Calculated properties

Compound; Case; Theory; Remark; Result
β-Si₃N₄ (0001) facet functionalized with NH₂ at 6.0/nm² and NH at 6.0/nm²; "C atom (in C6H18HfN3; bonded to 3 H and C; one of 2 alike) of the adsorbed product of the step N-Hf(NEtMe)3* + NH3 → N-Hf(NH2)(NEtMe)2* + HNEtMe (earlier: Hf(NEtMe)4 binds at N-H and loses NEtMe as HNEtMe), adsorption density 0.67 nm⁻²"; PBEsol ΔSCF on r2SCAN+rVV10 geometries; "its lab check passed, but had no case like this; the product may have lower forms"; core-level C 1s binding energy (from the vacuum level of the adsorbate-free surface, calibrated to one measured line) 288.54 eV
bare monoclinic HfO2(-111); C atom (bonded to 2 C and N) of intact adsorbed aniline, coverage 0.76 per nm²; PBEsol ΔSCF on r2SCAN+rVV10 geometries; its lab check passed, but had no case like this; core-level C 1s binding energy (from the vacuum level of the adsorbate-free surface, calibrated to one measured line) 291.31 eV
bare GaN(10-10); "C atom (in C2H6N; bonded to 3 H and N; one of 2 alike) of the adsorbed product of the step Hf(NMe2)4 → Hf(NMe2)3* + NMe2*, coverage 1.01 per nm²"; HSE06 ΔSCF on r2SCAN+rVV10 geometries; "its lab check passed, but had no case like this; the product may have lower forms"; core-level C 1s binding energy (from the vacuum level of the adsorbate-free surface, calibrated to one measured line) 290.31 eV
α-cristobalite SiO₂(101) surface with 4.9 single silanol groups per nm²; "C atom (in C9H23Al2O2; bonded to H, O and 2 C; one of 2 alike) of the adsorbed product of the step O-SiMe3* + [AlMe2(OiPr)]2 → O-Al2Me3(OiPr)2* + SiMe4 (earlier: SiMe3(NMe2) binds at O-H and loses NMe2 as HNMe2), adsorption density 0.61 nm⁻²"; r2SCAN ΔSCF on r2SCAN+rVV10 geometries; "its lab check passed, but had no case like this; the product may have lower forms"; core-level C 1s binding energy (from the vacuum level of the adsorbate-free surface, calibrated to one measured line) 292.20 eV
pristine ruthenium (0001) substrate; "C atom (bonded to H and 2 C, and to Ru of the surface; one of 4 alike) of intact adsorbed benzotriazole, adsorption density 0.99 nm⁻²"; PBEsol ΔSCF on r2SCAN+rVV10 geometries; its lab check passed, but had no case like this; core-level C 1s binding energy (from the Fermi level, calibrated to one measured line) 284.40 eV
Si(100)-(2×1) with two H atoms per dimer, one at each end; "C atom (in C7H7O; bonded to H and 2 C; one of 5 alike) of reacted benzaldehyde (turned into C7H7O (with H from the slab, on Si)), adsorption density 0.85 nm⁻²"; r2SCAN ΔSCF on r2SCAN+rVV10 geometries; "its lab check passed, but had no case like this; other products may be lower"; core-level C 1s binding energy (from the vacuum level of the adsorbate-free surface, calibrated to one measured line) 289.10 eV
Mo(110)-(2×1)-O (θ = 1/2, 3-fold hollow sites); "C atom (in C2H6N; bonded to 3 H and N; C-N 1.47 Å) of reacted Ta(NMe2)5 (split into C8H24N4Ta (on Mo and O) and C2H6N (on Mo)), adsorption density 0.89 nm⁻²"; RPBE ΔSCF on r2SCAN+rVV10 geometries; "its lab check passed, but had no case like this; other products may be lower"; core-level C 1s binding energy (from the Fermi level, calibrated to one measured line) 285.21 eV
pristine iridium (111) substrate; "C atom (bonded to H, 2 C and Ru; one of 6 alike) of intact adsorbed RuCp2, adsorption density 0.98 nm⁻²"; PBEsol ΔSCF on r2SCAN+rVV10 geometries; "its lab check passed, but had no case like this; partly dissociated, with a bond stretched by over 18%; at best metastable, as a reacted form is lower"; core-level C 1s binding energy (from the Fermi level, calibrated to one measured line) 284.42 eV
amorphous Al₂O₃ bearing 7.2 fluorine atoms per square nanometer; C atom (bonded to 2 H and C, and to Al of the surface) of intact adsorbed AlEt3, adsorption density 0.90 nm⁻²; HSE06 ΔSCF on r2SCAN+rVV10 geometries; "its lab check passed, but had no case like this; one small patch, and a learned potential made the glass; the surface is metastable, as it has a lower form; partly dissociated, with a bond stretched by over 18%; a bond of the surface opens"; core-level C 1s binding energy (from the vacuum level of the adsorbate-free surface, calibrated to one measured line) 290.46 eV
pristine copper (111) substrate; "C atom (in CO; bonded to O, and to 3 Cu of the surface) of reacted W(CO)6 (split into C5O5W (on Cu) and CO (on Cu)), adsorption density 1.14 nm⁻²"; r2SCAN ΔSCF on r2SCAN+rVV10 geometries; "its lab check passed, but had no case like this; other products may be lower"; core-level C 1s binding energy (from the Fermi level, calibrated to one measured line) 285.61 eV
pristine rhodium (111) substrate; "C atom (bonded to 3 H and C; one of 2 alike) of intact adsorbed AlMe2(OiPr), adsorption density 1.01 nm⁻²"; PBEsol ΔSCF on r2SCAN+rVV10 geometries; "its lab check passed, but had no case like this; partly dissociated, with a bond stretched by over 18%; at best metastable, as a reacted form is lower"; core-level C 1s binding energy (from the Fermi level, calibrated to one measured line) 284.21 eV
bare (100) face of TiN; "C atom (in C2H6N; bonded to 3 H and N; one of 2 alike) of the adsorbed product of the step Hf(NMe2)4 → Hf(NMe2)3* + NMe2*, adsorption density 0.86 nm⁻²"; RPBE ΔSCF on r2SCAN+rVV10 geometries; "its lab check passed, but had no case like this; the program warned about the relaxation's electronic state; the product may have lower forms; the hole is probably overscreened in this small cell"; core-level C 1s binding energy (from the Fermi level, calibrated to one measured line) 286.11 eV
gaseous (1,3-cyclohexadiene)(methylcyclopentadienyl)iridium (Ir(MeCp)(chd)); C atom (bonded to 3 C and Ir), isolated molecule; HSE06 ΔSCF on r2SCAN+rVV10 geometries; its lab check passed, but lacked some of these elements; "core-level C 1s binding energy (from the vacuum level, calibrated to one measured line) 290.52 eV; core-level C 1s binding-energy shift (relative to C bonded to 4 H in gaseous CH4) -0.33 eV"
clean (001)-oriented C54 TiSi₂ surface; C atom (bonded to H, O and 2 C) of intact adsorbed AlMe2(OiPr), adsorption density 0.64 nm⁻²; r2SCAN ΔSCF on r2SCAN+rVV10 geometries; "its lab check passed, but had no case like this; the thin slab distorts; the surface is metastable, as it has a lower form; a bond of the surface opens"; core-level C 1s binding energy (from the Fermi level, calibrated to one measured line) 286.96 eV
structurally distorted (100)-oriented cubic TaN with a bare surface; "C atom (bonded to O and Mo; one of 4 alike) of intact adsorbed Mo(CO)6, adsorption density 0.65 nm⁻²"; PBEsol ΔSCF on r2SCAN+rVV10 geometries; "its lab check passed, but had no case like this; the thin slab distorts; the surface is metastable, as it has a lower form; the slab is probably too thin, so it may be 0.4 eV off"; core-level C 1s binding energy (from the Fermi level, calibrated to one measured line) 286.20 eV
gaseous methyltrioxorhenium (ReO3Me); C atom (bonded to 3 H and Re), single molecule in vacuum; r2SCAN ΔSCF on r2SCAN+rVV10 geometries; its lab check passed, but lacked some of these elements; "core-level C 1s binding energy (from the vacuum level, calibrated to one measured line) 291.54 eV; core-level C 1s binding-energy shift (relative to C bonded to 4 H in gaseous CH4) 0.70 eV; initial-state part of the C 1s shift (relative to C bonded to 4 H in gaseous CH4) 1.75 eV; final-state (screening) part of the C 1s shift (relative to C bonded to 4 H in gaseous CH4) -1.05 eV"
bare W(110); "C atom (in C6H15NSi; bonded to H, N and 2 C; one of 2 alike) of reacted SiH3(NiPr2) (split into C6H16NSi (on W) and H (on W)), coverage 0.88 per nm²"; r2SCAN ΔSCF on r2SCAN+rVV10 geometries; "its lab check passed, but had no case like this; other products may be lower"; core-level C 1s binding energy (from the Fermi level, calibrated to one measured line) 285.65 eV
gaseous hexacarbonylchromium (Cr(CO)6); "C atom (bonded to O and Cr; one of 6 alike), isolated molecule"; PBEsol ΔSCF on r2SCAN+rVV10 geometries; -; "core-level C 1s binding energy (from the vacuum level, calibrated to one measured line) 293.56 eV; core-level C 1s binding-energy shift (relative to C bonded to 4 H in gaseous CH4) 2.72 eV"
(111)-oriented CoSi₂ with a bare surface ending in the atomic planes Si, Co, Si; C atom (bonded to H, 2 C and Pt, and to Si of the surface) of intact adsorbed Pt(MeCp)Me3, adsorption density 0.91 nm⁻²; r2SCAN ΔSCF on r2SCAN+rVV10 geometries; its lab check passed, but had no case like this; core-level C 1s binding energy (from the Fermi level, calibrated to one measured line) 284.82 eV
bare AlN(10-10); "C atom (bonded to 3 H and Al; one of 2 alike) of intact adsorbed AlMe3, coverage 1.08 per nm²"; PBEsol ΔSCF on r2SCAN+rVV10 geometries; "its lab check passed, but had no case like this; at best metastable, as a reacted form is lower"; core-level C 1s binding energy (from the vacuum level of the adsorbate-free surface, calibrated to one measured line) 288.00 eV
gaseous tris(isopropylcyclopentadienyl)lanthanum (La(iPrCp)3); "C atom (bonded to H and 3 C; one of 3 alike), single molecule in vacuum"; r2SCAN ΔSCF on r2SCAN+rVV10 geometries; its lab check passed, but lacked some of these elements; "core-level C 1s binding energy (from the vacuum level, calibrated to one measured line) 290.58 eV; core-level C 1s binding-energy shift (relative to C bonded to 4 H in gaseous CH4) -0.26 eV; initial-state part of the C 1s shift (relative to C bonded to 4 H in gaseous CH4) 1.04 eV; final-state (screening) part of the C 1s shift (relative to C bonded to 4 H in gaseous CH4) -1.30 eV"